Computed values

dissociation of an isolated CH2FCHF molecule into CH2FCH and F⁻ upon capture of a free electron, parent molecule: 1,2-difluoroethyl radical
functional: CCSD(T)//ωB97X-D3(BJ)
remark: not checked against measurements; a ground state's spin is unsure
thermodynamic energy threshold E_thr at 0 K: 1.82 eV

4H-SiC (P63mc), interstitial C next to interstitial C, 4H polytype, charge +1, spin 1/2, about Cs symmetry, nucleus: C with 1 C at 1.39 Å and 3 Si at 1.88 to 1.89 Å, 1.39 Å from the atom with the most spin
functional: r²SCAN on HSE06 geometries
N↑ − N↓ in the atom's Voronoi cell: 0.095 electrons

bare ruthenium(0001), reaction Ru(dmpd)2 → C14H21Ru* + H* (by C-H scission; Ru(dmpd)2 = bis(2,4-dimethylpentadienyl)ruthenium) at a full inhibitor layer of bis(dimethylamino)dimethylsilane (bound by SiMe2(NMe2)2 → SiC6H17N2* + ½ H2; 1.9 per nm²), less one molecule per cell,, A = 1.57 nm² per cell
functional: optB88-vdW//r²SCAN+rVV10
remark: not checked against measurements; a higher saddle may lie on the way; a spectator ligand has slipped on or left its metal; an unconfirmed saddle; the inhibitors move aside, over an unknown barrier
E_TS − E(separated reactants): -0.44 eV
E_TS(inhibited) − E_TS(uninhibited), each at its best site: 2.16 eV

the reaction Me-amd* + H2O2* → HMe-amd* + OOH* on Ir(111), HMe-amd: N,N'-dimethylacetamidine, Me-amd: N,N'-dimethylacetamidinate
functional: rev-vdW-DF2
remark: not checked against measurements
reaction energy for separately adsorbed reactants and products: 0.10 eV

wz-AlN:Ca,Ti with 16.7% Ca and 16.7% Ti as percentages of all cation sites, (0001) film, in-plane biaxial strain -1%, a single quasi-random Al32Ca8Ti8N48 configuration
functional: GGA-PBEsol
remark: the same calculation in r2SCAN+rVV10 missed its lab check
thickness-mode electromechanical coupling coefficient kt²: 6.5 %

amorphous oxide of In and Zn in the atomic ratio 1:3, O atom (bonded to 3 In and 1 Zn; 3.04 Å from the defect) at an O vacancy holding one H (charge +1; as H on metal; the missing O was bonded to 1 In and 3 Zn; nearest metals Zn at 1.9 Å, Zn at 2.0 Å, In at 2.3 Å, Zn at 2.4 Å and Zn at 3.1 Å)
functional: HSE06 on r²SCAN geometries
remark: such values missed their lab check; a learned potential made the glass
C_Q(¹⁷O): -2.43 MHz

clean m-HfO2(-111) surface with an adsorbed Co_2 cluster, best structure from the search, no reaction with the substrate
functional: GGA-PBEsol
remark: the same calculation in r2SCAN+rVV10 missed its lab check; rests on an intact structure that is metastable against reacting with the surface
island binding energy per atom with respect to well-separated adatoms (> 0 if bound): 1.03 eV
energy to remove one atom from the cluster as an isolated adatom: 2.06 eV

dissociative electron attachment to gas-phase ZrCl4(NH3) producing ZrCl4⁻ and NH3
functional: ωB97M-V//ωB97X-D3(BJ)
remark: not checked against measurements
thermodynamic energy threshold E_thr at 0 K: -0.74 eV

dissociation of adsorbed MoF5 into adsorbed MoF4 and F on Mo/N-terminated β-Mo2N(001)
functional: RPBE//rev-vdW-DF2
remark: it probably has a faster way to split
energy barrier for the surface reaction from the adsorbed initial state: 0.85 eV
E_TS − E(gas-phase reactant): -3.11 eV

the gas-phase reaction As(OMe)3 + H2O → As(OH)(OMe)2 + MeOH
functional: CCSD(T)//PBE0-D3(BJ)
remark: not checked against measurements; the barrier from the reactants' complex may be much higher
ΔH‡ (298 K), one step, relative to separated reactants: 104.3 kJ/mol

bixbyite yttrium oxide, substitutional carbon on the yttrium site, Wyckoff position 24d, coordinated by 6 O at an average distance of 2.28 Å
functional: r²SCAN with HSE06 band edges
remark: a charge may not be stable; such peaks were too low in GaN; this method missed its lab check on levels
E_em (radiative h⁺ capture, initial charge -2): 3.68 eV

initially bare Pt(111), after adsorbing 15.0 Br per nm², reaction HBr(g) → Br(surface) + 1/2 H2(g), 0.80 nm² cell
functional: RPBE//r²SCAN+rVV10
remark: r2SCAN+rVV10 missed its lab check; a rebuilt layer, which a real surface needn't reach; r2SCAN+rVV10's magnetism here may be an artefact
ΔE_r averaged over coverage from 0 to this value: 0.03 eV

aqueous Si–N cleavage in a silicon nitride cluster model (ring SiF2NH(SiH2NH)2, site SiF2-NH, etching species OH⁻), 3 additional explicit H₂O, etchant at 1 mol L⁻¹, associative reaction path
functional: LC-ωPBE-D3(BJ)/SMD//B3LYP-D4
remark: this method missed its lab check; ωB97M-V's Si-N barriers are far below those from measured etch rates
overall free-energy barrier ΔG‡ (25 °C, largest climb from the reactants or any earlier minimum): 62.1 kJ/mol
log₁₀(k_TST/s⁻¹) per bond (25 °C, [etchant] = 1 M): 1.9

a free-standing (110) film of 14 cation layers cut from zinc blende (F-43m) ZnO, indexed on a 4.5 × 4.5 × 4.5 Å cell, bare
functional: one-shot HSE06 on r²SCAN+rVV10 orbitals and geometries
remark: this method missed its lab check; the k-mesh can miss a band edge
IE from the bulk valence band edge (two-face mean): 7.23 eV

bare Cu(111), reaction Ru(EtCp)2 → C14H17Ru* + H* (by C-H scission; Ru(EtCp)2 = bis(ethylcyclopentadienyl)ruthenium) at a full inhibitor layer of pivalic acid (bound by tBuCOOH → C5H9O2* + ½ H2; 3.4 per nm²), less one molecule per cell,, 1.48 nm² cell, gas at 10 Pa
functional: transition-state theory on r²SCAN+rVV10
remark: not checked against measurements; assumes that the H is carried off; the inhibitors move aside, over an unknown barrier; with estimated vibrations
base-10 logarithm of the per-site net rate in s⁻¹ at 150 °C, assuming no competing reactions: -4.5
base-10 logarithm of the per-site net rate in s⁻¹ at 250 °C, assuming no competing reactions: -3.8
base-10 logarithm of the per-site net rate in s⁻¹ at 350 °C, assuming no competing reactions: -3.2

reaction MoOCl3(g) + 3/2 H2O(g) → Mo(s) + 5/4 O2(g) + 3 HCl(g)
functional: rev-vdW-DF2
remark: this method missed its lab check, putting depositions too far uphill
electronic reaction energy ΔE_r: 6.48 eV
Gibbs free energy of reaction at 200 °C and 1 bar partial pressure of each gas: 5.32 eV
Gibbs free energy of reaction at 300 °C and 1 bar partial pressure of each gas: 5.14 eV
Gibbs free energy of reaction at 400 °C and 1 bar partial pressure of each gas: 4.95 eV